LAK on r²SCAN geometries gives a Zn atom (bonded to 4 O; 3.26 Å from the defect) at an O vacancy (charge 0; the missing O was bonded to 2 In and 1 Ga; nearest metals Ga at 1.8 Å, In at 1.8 Å, In at 2.7 Å, Ga at 2.9 Å and Zn at 3.3 Å) in low-density non-crystalline InGaZnO₄ (mass density 5.53 g/cm³) (remark: such values missed their lab check; a learned potential made the glass) a quadrupole coupling C_Q of ⁶⁷Zn of 22.0 MHz.